Computed values

Crystal, Space group, Method, "⟨d_NN⟩ (Ni site, 14-fold coordination) [Å]"
IrMn3Ni2Si6, C2/m, DFT-r2SCAN, 2.593